Calculated properties

crystal & symmetry & case & functional & remark & result & lab value \\
\hline
Ca2Ir4Pb3Zn & P-4m2 & - & GGA-PBEsol & - & heat of formation -0.03 eV/atom & - \\
GaO5SrTa & C2/c & +1.5% [010] uniaxial strain & GGA-PBEsol & - & atomic volume 13.7 A^3/atom & - \\
B6Y & Pm-3m & - & rVV10 & - & DOS within ~0.4 eV of EF 0.129 states/eV per atom & - \\
CoFe5Ni & Cm & -4.5% biaxial strain parallel to (100), zero out-of-plane strain & optB88-vdW & - & DOS within ~0.2 eV of EF 1.024 states/eV per atom; near-EF spin polarization -40.81 %; maximum spin magnetic moment on a single atom 2.528 μ_B & - \\
SrZrTeO6 & P312 & - & DD-r2SCANH & - & computed Eg (direct) 6.059 eV; median of the energy distribution of optical transitions 12.55 eV & - \\
WY2 & I4/mmm & at 8 GPa & GGA-PBEsol & - & computed electronic band gap 0.00 eV & - \\
HfZrPtS6 & P3m1 & - & HSE06+D3(BJ) & doubtful: it includes the strain energy of another functional's geometry & heat of formation -1.39 eV/atom & - \\
PbZnTe2 & R-3m & at 1 GPa & r²SCAN & - & DOS within ~0.2 eV of EF 0.119 states/eV per atom & - \\
AsBiCl2Te2 & Cm & - & HSE06+D3(BJ) & - & computed electronic band gap 1.38 eV & - \\
Br3Mn & R-3 & alternating spin-up and spin-down (0001) planes & rev-vdW-DF2 & - & atomic volume 27.0 A^3/atom & - \\
BiHInK & P3m1 & - & r2SCAN+rVV10 & - & heat of formation -0.32 eV/atom & - \\
K4Se4Th & C2/m & - & HSE03 & - & atomic volume 37.5 A^3/atom & - \\
Mn4ScTi & F-43m & all spins aligned parallel & r²SCAN & - & DOS within ~0.2 eV of EF 0.564 states/eV per atom; near-EF spin polarization 40.32 %; maximum spin magnetic moment on a single atom 1.531 μ_B & - \\
Li2PbS2Se2Sn & P2 & +1.5% isotropic strain within the (001) plane & PET-OMat-S (machine-learned potential) & doubtful & strain energy 0.590 meV atom⁻¹; direction-averaged in-plane stress σip (positive for tension) 0.074 GPa & - \\
AuRh7 & Fm-3m & -1.2% [110] uniaxial strain & GGA-PBEsol & - & DOS within ~0.2 eV of EF 1.606 states/eV per atom; strain energy 2.340 meV atom⁻¹; uniaxial stress (tension positive) -4.703 GPa & - \\
Cr2Rh3 & I4/mmm & +4.5% shear strain between [110] and [001] & r²SCAN & - & computed electronic band gap 0.00 eV & - \\
InAl4As4Sb & R3m & +1% biaxial strain in the (0001) plane & GGA-PBEsol & - & computed Eg (direct) 0.474 eV & - \\
wurtzstannite CdCu2GeS4 & - & +1% biaxial strain parallel to (010), zero out-of-plane strain & CAM-B3LYP & - & computed electronic band gap 4.49 eV & unstrained CdCu2GeS4 (orthorhombic, Pmn21): band gap = 2.05 eV \\
NpSn3 & Pm-3m & +3% biaxial strain in the (001) plane & r²SCAN & - & DOS within ~0.4 eV of EF 0.786 states/eV per atom; maximum spin magnetic moment on a single atom 3.975 μ_B; strain energy 10.50 meV atom⁻¹; direction-averaged in-plane stress σip (positive for tension) 1.973 GPa & unstrained NpSn3 (Pm-3m): ordered moment = 0.28 μB (for Np) \\
GePt4Si2SnZr4 & Pm & -1.2% [001] uniaxial strain & GGA-PBEsol & - & harmonic average of the effective mass of holes over crystal directions 0.459 mₑ; strain energy 1.633 meV atom⁻¹; uniaxial stress (tension positive) -2.245 GPa & - \\
Zr3Bi2Ga & Cmcm & - & r²SCAN & - & computed electronic band gap 0.00 eV & - \\
Zn2InSn2 & I4/mmm & - & GGA-PBEsol & without LO-TO splitting & highest Γ-point phonon frequency 171 cm⁻¹ & - \\
C30H20 & P-1 & at 2 GPa & AK13 & doubtful & CBM effective mass 5.02 mₑ & - \\
In2GaAl2N5 & I-4m2 & - & r²SCAN & - & CBM effective mass 0.19 mₑ & - \\